Formula & Symmetry & System & Functional & Remark & Result \\
\hline
Pb2MgSSe2 & No. 44 & uniaxial strain ∥ [100]: +0.75% & optB88-vdW & - & elastic strain energy 0.322 meV atom⁻¹; axial stress under uniaxial loading (tensile positive) 0.530 GPa \\
hexagonal PtSn & - & (0001) plane strained biaxially by -0.75% & PET-OMat-S (machine-learned potential) & - & elastic strain energy 1.418 meV atom⁻¹; average in-plane normal stress (+ tensile, − compressive) -1.464 GPa \\
Cu-Ni-Sn compound Cu3Ni3Sn2 & No. 69 & (100) plane strained biaxially by +3% & r2SCAN & doubtful & elastic strain energy 7.883 meV atom⁻¹ \\
MgO2 & Pa-3 & -1.5% uniaxial strain along [001] & MACE-MPA-0 (machine-learned potential) & - & elastic strain energy 1.037 meV atom⁻¹; axial stress under uniaxial loading (tensile positive) -2.245 GPa \\